crystal; space group; system; functional; remark; result
amorphous Ga2O3; -; "Ga atom (bonded to 4 O; 2.86 Å from the defect) at an O vacancy holding two H (charge 0; as two H on metals; the missing O was bonded to 3 Ga; nearest metals Ga at 1.7 Å, Ga at 1.9 Å, Ga at 2.1 Å, Ga at 2.9 Å and Ga at 3.2 Å)"; LAK on r2SCAN geometries; "such values missed their lab check; a learned potential made the glass"; NQCC C_Q for Ga-71 25.6 MHz
the gas-phase dissociative ionization e⁻ + SiH2FBr → SiHFBr + H⁺ + 2 e⁻; -; -; PBE0-D3(BJ)//ωB97X-D3(BJ); not checked against measurements; thermodynamic threshold (T = 0 K) 17.36 eV
dissociative (e,2e) reaction of gas-phase IrH2Cl leading to neutral IrHCl and the H⁺ ion; -; -; CCSD(T)//ωB97X-D3(BJ); not checked against measurements; thermodynamic threshold (T = 0 K) 16.76 eV
the gas-phase reaction Ru(dmbd)(CO)3 → Ru(CO)3 + dmbd; -; dmbd: 2,3-dimethylbutadiene; a collision-limit estimate on PBE0-D3(BJ); not checked against measurements; "upper bound on log10(k∞/s⁻¹) at 200 °C -10.2; upper bound on log10(k∞/s⁻¹) at 300 °C -4.9; upper bound on log10(k∞/s⁻¹) at 400 °C -1.1"
orthorhombic disilicon dinitride oxide (Si2ON2); Cmc2_1; substitutional La impurity at the Si site; hybrid DFT (HSE06); this charge state isn't settled; "d_NN(La–O) at q = -1 2.16 Å; La dopant offset from the lattice site at q = -1 0.89 Å; d_NN(La–O) at q = -3 2.19 Å; La dopant offset from the lattice site at q = -3 0.84 Å"
amorphous SiBCN with 8 at.% H (Si28B24N54C8H10 model); -; reaction Si-N + H2O → Si-OH + H-N of one molecule with one Si-N bond, at one 1.86 Å bond picked for a low transition state, with the attacked Si bonded to 3 N and 1 C, and the leaving N to 3 Si at angles of 107° and 119° to the bond, with the molecule beside it, before it reacts; r2SCAN+rVV10; the glass is a bond-switching model; "distance of the departing nitrogen atom from the attacked silicon atom 1.93 Å; distance between the attacked Si and the O of the molecule 1.98 Å; interatomic distance between the reacting molecule's O and the migrating H 0.98 Å; leaving N–transferred H separation 2.02 Å"
Cu(111) (clean surface); -; ordered monolayer of the amine C10H6F17N (R-NH2 → RNH2*, R = 1H,1H,2H,2H-perfluorodecyl), 2.6 molecules/nm², 1 per cell; BEEF-vdW on rev-vdW-DF2 geometries; not checked against measurements; "average reaction energy per adsorbate (uncoated surface and gas as reference, negative = favourable) -1.22 eV; bare-substrate work function 4.99 eV"
reaction 2 RuSi(s) + RuO4(g) → 2 SiO2(s) + 3 Ru(s); -; -; RPBE//rev-vdW-DF2; this method missed its lab check, putting depositions too far uphill; "ΔE_el for the reaction -9.77 eV; ΔG_rxn (200 °C, each gas at 1 bar) -8.55 eV; ΔG_rxn (300 °C, each gas at 1 bar) -8.32 eV; ΔG_rxn (400 °C, each gas at 1 bar) -8.10 eV"
amorphous In2O3 (a-In2O3); -; "In atom (bonded to 6 O; 3.98 Å from the defect) at interstitial H (charge -1; as a hydroxyl; nearest metals In at 2.5 Å, In at 2.5 Å, In at 2.6 Å, In at 2.8 Å and In at 2.8 Å)"; LAK on r2SCAN geometries; "such values missed their lab check, which had only other elements; a learned potential made the glass; it may ionize in a larger cell; metals trap two of the electrons, and in HSE06 such forms are almost never as stable as charge +1; includes a lasting rearrangement of the glass"; QCC C_Q for In-115 -217 MHz
NO(ads) on bare monoclinic-phase HfO2(-111); -; adsorbed without dissociation, 0.76/nm²; r2SCAN+rVV10; -; "E_def,surf 0.04 eV; E_def(adsorbate) 0.00 eV; interaction energy (E_int) of the distorted fragments, adsorbate and surface -0.62 eV; nonlocal dispersion contribution to the adsorption energy -0.14 eV; ΔZPE of adsorption 0.04 eV; top harmonic vibrational wavenumber of the adsorbate 1948 cm^-1"
beta-Si3N4; P63/m; S on N's site, charge -2, spin 1/2, on the N site with 3 Si at a mean 1.74 Å, about C1 symmetry, nucleus: Si with 3 N at 1.79 to 1.80 Å and 1 S at 2.21 Å, with the most spin; hybrid DFT (HSE06); "this charge is never the stable one; the isotropic part lacks core polarization"; "isotropic part of the ²⁹Si hyperfine tensor -444 MHz; ²⁹Si dipolar hyperfine coupling T (A∥ = a_iso + 2T) -33.7 MHz"
adatom of H on free-standing monolayer MoS2 (2H) under 2% biaxial tension; -; -; r2SCAN+rVV10; "the carrier is lower when delocalised; such values missed their lab check"; "acceptor ionization energy (0/1−) 1.63 eV; (0/1−) defect level below the bottom of the conduction band -0.33 eV; vacuum-aligned ε(0/-1) -4.39 eV"
gas-phase dissociation SiCl3(NEtMe)⁺ → SiCl2(NEtMe)⁺ + Cl; -; -; ωB97M-V//ωB97X-D3(BJ); not checked against measurements; E_diss at 0 K 2.85 eV
magnesium oxide (MgO); -; substitutional Ag impurity at the Mg site, q = -1, n_def = 1 × 10²⁰ cm⁻³, no scattering by free carriers; r2SCAN + T-matrix and Boltzmann transport; "this method missed its lab check on dopants that give free carriers; the defect's scattering is probably a little low"; "average phonon-defect scattering rate at 2 THz 3.1 ns⁻¹; average phonon-defect scattering rate at 3 THz 240 ns⁻¹; average phonon-defect scattering rate at 4 THz 95 ns⁻¹; average phonon-defect scattering rate at 6 THz 42 ns⁻¹; average phonon-defect scattering rate at 8 THz 90 ns⁻¹; average phonon-defect scattering rate at 12 THz 180 ns⁻¹"
Li2AuGa; F-43m; -; RPBE; not checked against measurements; "spin-summed Fermi surface area 32.3 Å⁻²; average Fermi velocity 10.4 ×10⁵ m/s; density of states at the Fermi level 0.313 states/(eV atom)"
N-doped Cu(111)/bilayer graphene coincidence interface; -; a single solute atom per 0.66 nm², 12:13 in-plane cell ratio, misoriented by 16.1°, graphene strained -1.5%/-1.5%; rev-vdW-DF2; "the same calculation in r2SCAN missed its lab check; an idealized interface, with no sites tried inside the graphene"; solute-induced change in the work of separation per solute atom in the Rice-Wang model, solute on the Cu side after fracture (negative = embrittling) -0.09 eV
borophosphosilicate glass with three B and two P to 14 Si (modelled as Si28B6P4O75); -; reaction P-O + NH3 → P-NH2 + H-O of one molecule with one P-O bond, mean over 3 typical bonds; rev-vdW-DF2 on r2SCAN+rVV10 geometries; "the same calculation in r2SCAN+rVV10 missed its lab check on reaction energies; the glass is a bond-switching model"; reaction energy ΔE referenced to the isolated molecule and the bare glass, negative if favorable 0.09 eV
gas-phase reaction Ru(Me-amd)2(CO)2 + H2 → RuH(Me-amd)(CO)2 + HMe-amd; -; Me-amd: N,N'-dimethylacetamidinato; transition-state theory on ωB97M(2)//PBE0-D3(BJ); "not checked against measurements; oxidative addition wasn't searched"; "decadic logarithm of the rate per molecule (s⁻¹) at T = 200 °C with 100 Pa of the co-reactant -7.5; decadic logarithm of the rate per molecule (s⁻¹) at T = 300 °C with 100 Pa of the co-reactant -5.4; decadic logarithm of the rate per molecule (s⁻¹) at T = 400 °C with 100 Pa of the co-reactant -3.9"
gas-phase silylation reaction ZrCl4 + Si2H6 → Zr(SiH3)Cl3 + SiH3Cl; -; -; PBE0-D3(BJ)//ωB97X-D3(BJ); not checked against measurements; enthalpic barrier at 298 K from infinitely separated reactants along the singlet reaction path 132.4 kJ/mol
asymmetric 48.2° grain boundary (5 -7 1)/(-1 -1 1) (Σ15) in bcc W; -; -; DFT (r2SCAN); -; "interface excess volume per area 0.28 Å; minimum W-W distance 2.46 Å"
aqueous-phase reaction of OH⁻ with GeH2(OH)-GeH3 (Ge cluster model) that breaks the Ge-Ge bond; -; 1 M etchant, 3 more waters treated explicitly, associative channel; LC-ωPBE-D3(BJ)/SMD//B3LYP-D4; this method missed its lab check; "Gibbs free energy of association of the separated reactants into the reactant complex at 25 °C 18.2 kJ/mol; Gibbs free energy of the first transition state (Ge-O bond formation and H transfer) relative to the separated reactants at 25 °C 44.0 kJ/mol; free-energy difference at 25 °C (first intermediate, an adduct, minus separated reactants) 40.0 kJ/mol; relative Gibbs energy of TS2 (Ge-Ge cleavage, 25 °C, separated reactants = 0) 87.9 kJ/mol; ΔG(IM2) relative to isolated reactants (bond cleaved, new group on central atom, T = 25 °C) 72.9 kJ/mol; Gibbs free energy of TS3 (H transfer) relative to the separated reactants at 25 °C 87.6 kJ/mol"
reaction Ru(CH3C(O)CC(CH3)O)(acac)(CO)2* → Ru(acac)(CO)2* + CH3C(O)CC(CH3)O* on Ru/Si-terminated CsCl-type RuSi(110); -; acac: acetylacetonate; rev-vdW-DF2; -; "breaking Ru-O bond distance at the TS 2.25 Å; transition-state imaginary-mode wavenumber with immobile slab atoms, sign dropped 97 cm^-1; net adsorbate charge at the transition state from Bader analysis -2.45 e; zero-point vibrational energy correction to the forward reaction barrier -0.01 eV"
InGaZnO4; P2/m; vacancy of Ga next to a vacancy of O, with its cations ordered, on the O site with 2 Ga + 2 Zn neighbours at a mean 1.99 Å, net spin 1 μB at charge +2 and 2 μB at charge +1, in a metastable form at charge +2; DD-r2SCAN; "may be a broken-symmetry spin state; one charge is never the lowest (negative U); such values missed their lab check"; "vertical optical emission energy, conduction band to defect, charge +2 before capture 1.90 eV; vertical photoionization energy for hole emission from charge state +2 2.19 eV"
one molecule of NO on a suspended monolayer h-BN membrane lacking one nitrogen atom and the three atoms bonded to it (all 6 pore-rim atoms replaced by oxygen); -; -; transition-state theory on r2SCAN+rVV10; "not checked against measurements; a lower site may be missing; rough, by a factor of ten or more; no tunnelling"; "log10 k (through-sheet barrier-crossing rate k in s⁻¹ per opening, from gas at 1 bar, 25 °C) -3.5; log10 of the frequency factor in s⁻¹ for passage through a single pore from the gas at 1 bar, 25 °C 3.6; log10 k (through-sheet barrier-crossing rate k in s⁻¹ per opening, from gas at 1 bar, 400 °C) 1.1; log10 of the frequency factor in s⁻¹ for passage through a single pore from the gas at 1 bar, 400 °C 4.2"
amorphous SiO2 with 4.1 OH per nm²; -; "reaction O-H* + AlMe2(OiPr) → O-AlMe(OiPr)* + CH4 (AlMe2(OiPr) = isopropoxodimethylaluminium) at a full inhibitor layer of bis(dimethylamino)dimethylsilane (bound by SiMe2(NMe2)2 + H* → SiC4H12N* + C2H7N; 2.1 per nm²), less one molecule per cell,, 1.45 nm² cell"; ωB97M-V//r2SCAN+rVV10; "not checked against measurements; one patch of a glass that a learned potential made; the reference layer relaxed to a lower form; the slab has a lower form"; "E_TS − E(separated reactants) -0.28 eV; activation energy from the adsorbed state 1.30 eV; increase in TS energy caused by the inhibitor, relative to the uninhibited surface, each at its best site 0.66 eV; reaction energy from the separated reactants to the adsorbed products -2.00 eV; reaction energy between isolated reactants and isolated products -1.82 eV"
gas-phase ion-pair formation e⁻ + SnCl2(OiPr) → SnCl(OiPr)⁺ + Cl⁻ + e⁻; -; -; PBE0-D3(BJ)//ωB97X-D3(BJ); not checked against measurements; thermodynamic threshold (T = 0 K) 7.29 eV
EtSH adsorbed on TiN(111), with a full layer of O in the places of the next N; -; coverage 1.08 per nm², intact; r2SCAN+rVV10; an idealized termination; "sum of the net atomic Bader charges over the adsorbate 0.18 e; ΔWF on adsorption -1.24 eV"
gaseous In(NEtMe)2; -; name: bis(ethylmethylamido)indium; ωB97M-V//ωB97X-D3(BJ); "not checked against measurements; spin-contaminated"; vertical ionization energy 6.91 eV
4H-SiC; P63mc; N on C's site next to interstitial F, in its lowest form at each charge; hybrid DFT (HSE06); "the pair may not be bound; not checked against measurements"; "minimum eigenvalue of the elastic dipole tensor P(q = +2), electron chemical potential at the VBM (positive for a defect that expands the host) 5.8 eV; middle of the three eigenvalues of the elastic dipole P, charge state q = +2, Fermi level pinned at the VBM, P > 0 for expansion 6.2 eV; largest principal value of the elastic dipole tensor in charge state +2 with the Fermi level at the VBM (positive for lattice expansion) 18.5 eV"
Co–Mo pair (neutral atoms, isolated); -; Co → Mo (at rest), vs. E_lab, classical scattering on the repulsive part of V(r), lowest state found; scalar-relativistic r2SCAN; not checked against measurements; "nuclear contribution to the stopping cross section at 161 eV 273 eV Å²; nuclear contribution to the stopping cross section at 484 eV 535 eV Å²; nuclear contribution to the stopping cross section at 1614 eV 1030 eV Å²; nuclear contribution to the stopping cross section at 4843 eV 1660 eV Å²"
Y–Os pair (neutral atoms, isolated); -; collision: head-on, energy: CM frame, electronic state: lowest found; scalar-relativistic ωB97M-V; "not checked against measurements; lacks spin-orbit coupling, which matters here"; "minimum internuclear distance at a collision energy of 1 eV 1.753 Å; minimum internuclear distance at a collision energy of 3 eV 1.688 Å; minimum internuclear distance at a collision energy of 10 eV 1.557 Å; minimum internuclear distance at a collision energy of 30 eV 1.389 Å; minimum internuclear distance at a collision energy of 100 eV 1.162 Å"
C vacancy near the interface of SiO2 on 4H-SiC(1-100); -; 5.6 Å past interface 1 into 4H-SiC, position bonded to 4 silicon atoms; HISS; "one site in one model; the same calculation in HSE06 missed its lab check"; "(+2/+1) charge transition level above the VBM of 4H-SiC 1.80 eV; (+1/0) charge transition level above the VBM of 4H-SiC 2.04 eV"